First-principles data

| crystal | symmetry | system | functional | remark | result |
|---|---|---|---|---|---|
| monoclinic ReNb<sub>3</sub>Se<sub>8</sub> | Cm, No. 8 | atomically thin sheet, 2 layers | r²SCAN+D3(BJ) | doubtful | DOS within ~0.2 eV of E<sub>F</sub> 0.218 states/eV per atom; largest local spin magnetic moment μ<sub>spin</sub> 0.590 μ_B |
| HfZr2Rh3 | Immm | - | r2SCAN meta-GGA | - | DOS within ~0.2 eV of E<sub>F</sub> 0.429 states/eV per atom |
| orthorhombic Ag<sub>5</sub>BaZn<sub>2</sub> | Immm | (010) surface plane, slab thickness = 11.4 Å | r2SCAN meta-GGA | - | DOS within ~0.2 eV of E<sub>F</sub> 0.376 states/eV per atom |
| tetragonal Ag<sub>4</sub>BaZn<sub>4</sub> | I4/m | (101) surface plane, slab thickness = 8.1 Å | SG4 | - | DOS within ~0.2 eV of E<sub>F</sub> 0.413 states/eV per atom |
| cubic BRh<sub>6</sub>Sc<sub>2</sub> | Fm-3m | (111) surface plane, slab thickness = 4.6 Å | r2SCAN meta-GGA | - | DOS within ~0.2 eV of E<sub>F</sub> 1.011 states/eV per atom |
| Rh5Ge3 | Pbam | (100) surface, 13.5 Å film | DFT (PBEsol) | - | DOS within ~0.2 eV of E<sub>F</sub> 0.668 states/eV per atom |
| monoclinic MoS<sub>6</sub>V<sub>2</sub> | C2/m | - | r2SCAN meta-GGA | - | DOS within ~0.2 eV of E<sub>F</sub> 0.365 states/eV per atom |
| Fe | Fm-3m | (111) surface, 11.8 Å film | r2SCAN meta-GGA | - | DOS within ~0.2 eV of E<sub>F</sub> 0.910 states/eV per atom; spin polarization P close to the Fermi level -69.46 %; largest local spin magnetic moment μ<sub>spin</sub> 3.057 μ_B |
| Hf6CoPd2 | Amm2 | - | DFT (PBEsol) | - | DOS within ~0.2 eV of E<sub>F</sub> 0.984 states/eV per atom; arithmetic mean of the Voigt and Reuss shear moduli 32.51 GPa; E<sub>Hill</sub> 90.38 GPa; ν<sub>VRH</sub> 0.390; polycrystalline P-wave velocity 3.671 km s⁻¹; isotropic aggregate V<sub>S</sub> 1.559 km s⁻¹ |
| BaPdP | P-6m2 | (11-20) surface, 8.3 Å film | HSE06 hybrid DFT | - | DOS within ~0.2 eV of E<sub>F</sub> 0.248 states/eV per atom |
| ordered SrMg<sub>0.5</sub>Zn<sub>0.5</sub> | - | (110)-cut slab, thickness ≈ 14 Å, indices referred to the ordered cell, Hg substituted for the outermost Zn | r2SCAN meta-GGA | - | DOS within ~0.2 eV of E<sub>F</sub> 0.817 states/eV per atom |
| Fe5PtPd3Ni | P4mm | (110) surface, 3.7 Å film | r2SCAN meta-GGA | - | DOS within ~0.2 eV of E<sub>F</sub> 0.745 states/eV per atom; spin polarization P close to the Fermi level -63.46 %; largest local spin magnetic moment μ<sub>spin</sub> 3.418 μ_B |
| orthorhombic Rh<sub>2</sub>Ta | Cmcm | - | DFT (PBEsol) | - | DOS within ~0.2 eV of E<sub>F</sub> 0.649 states/eV per atom |
| tetragonal BiTi<sub>3</sub> | I4/mcm | (101) surface plane, slab thickness = 11.8 Å | DFT-LDA | - | DOS within ~0.2 eV of E<sub>F</sub> 1.196 states/eV per atom |
| monoclinic MnMo<sub>2</sub>V<sub>6</sub> | C2/m | (001) surface plane, slab thickness = 12.6 Å | HSE06 hybrid DFT | - | DOS within ~0.2 eV of E<sub>F</sub> 0.728 states/eV per atom |
| YScAs | P4/nmm | - | DFT (PBEsol) | - | DOS within ~0.2 eV of E<sub>F</sub> 0.768 states/eV per atom; arithmetic mean of the Voigt and Reuss shear moduli 59.18 GPa; E<sub>Hill</sub> 144.5 GPa; elastic stiffness c11 148.5 GPa; elastic stiffness c12 61.98 GPa; elastic stiffness c13 42.84 GPa |
| tetragonal Ge<sub>3</sub>RuSr | I4mm | (100) surface plane, slab thickness = 8.9 Å | r²SCAN+SOC | - | DOS within ~0.2 eV of E<sub>F</sub> 0.628 states/eV per atom |
| cubic AgCo<sub>4</sub>Se<sub>8</sub> | F-43m | (001) surface plane, slab thickness = 10.0 Å | r²SCAN+rVV10 | - | DOS within ~0.2 eV of E<sub>F</sub> 0.544 states/eV per atom |
| tetragonal TaW<sub>4</sub> | I4/m | (100) surface plane, slab thickness = 17.8 Å | MGGAC | - | DOS within ~0.2 eV of E<sub>F</sub> 0.529 states/eV per atom |
| Pd<sub>4</sub>Si<sub>4</sub>Sr | - | (100)-cut slab, thickness ≈ 8 Å, indices referred to the ordered cell, Cu substituted for the outermost Pd | HSE12s+SOC | - | DOS within ~0.2 eV of E<sub>F</sub> 0.227 states/eV per atom |
| tetragonal Au<sub>4</sub>In<sub>2</sub>SbSn | I4/mmm | - | HISS | doubtful | DOS within ~0.2 eV of E<sub>F</sub> 0.269 states/eV per atom |
| tetragonal La<sub>2</sub>Sb | P4/nmm | (101) surface plane, slab thickness = 8.2 Å | r²SCAN+SOC | - | DOS within ~0.2 eV of E<sub>F</sub> 1.150 states/eV per atom |
| tetragonal Al<sub>3</sub>Co<sub>2</sub>Zn | P4/mmm | (101) surface plane, slab thickness = 10.9 Å | TASK | - | DOS within ~0.2 eV of E<sub>F</sub> 0.321 states/eV per atom; spin polarization P close to the Fermi level 16.25 %; largest local spin magnetic moment μ<sub>spin</sub> 1.452 μ_B |
| monoclinic AgAuSn<sub>2</sub> | P2<sub>1</sub>/m | (001) surface plane, slab thickness = 21.1 Å | vdW-DF3-opt2 | doubtful | DOS within ~0.2 eV of E<sub>F</sub> 0.394 states/eV per atom |